We ran DFT-r2SCAN on the (110) surface of Mn5Co3 in Cmmm (ending in half a plane of Mn over Co) and found that its sphere-integrated magnetic moment of the topmost manganese atoms is 4.07 μ_B and its sphere-integrated magnetic moment of the topmost cobalt atoms is 1.56 μ_B.
When the Zr_{Si}–Fᵢ complex in α-quartz silica in P3₂21, #154 is calculated with DFT-r2SCAN (remark: Zr_Si–F_i can rearrange into a lower defect; F_i can rearrange into a lower defect), the complex binding energy ((Zr_{Si}-Fᵢ)⁰ formed from Zr_{Si}⁰ + Fᵢ⁰, > 0 is attractive) is 0.87 eV and the complex binding energy ((Zr_{Si}-Fᵢ)¹⁻ formed from Zr_{Si}⁰ + Fᵢ¹⁻, > 0 is attractive) is 0.97 eV.
When a (110) slab of CuInSeS in I2₁2₁2₁, #24 (terminated by Se over CuIn, from the bulk band edges) is calculated with DFT-HSE06, the ionisation energy is 5.68 eV.
We ran DFT-HSE06 on the Va_{Be} defect in Cd₃BeTe₄ in I4̄2m, #121 (remark: further charges may be stable) and found that its ε(2+/0) − E_v is 0.11 eV and its E_c − ε(2+/0) is 1.96 eV.
When a (101) slab of TlSe-type In₀.₅Ga₀.₅Te (terminated by Te over InGa) is calculated with r²SCAN+rVV10, the E_surf is 0.46 J/m2.
When a (101̄0) slab of SrRhTeO₆ in P3̄1c, #163 (terminated by Te (out of RhTe) over a half-occupied layer of O, a half-occupied layer of O, Rh (out of RhTe) and Sr₂O₄, from the bulk band edges) is calculated with DFT-HSE06, the ionisation energy is 7.20 eV.
When ZrTaC2 in R-3m is calculated with DFT-r2SCAN, the formation energy from the elements is -0.90 eV per atom.
We ran r²SCAN with HSE06 band edges on Sr on Ag's site in AgMgAsO4 in I-4 (in equilibrium with the phases into which the crystal would decompose) (remark: further charges may be stable) and found that its energy of defect formation with the Fermi level at the gap centre is 1.19 eV.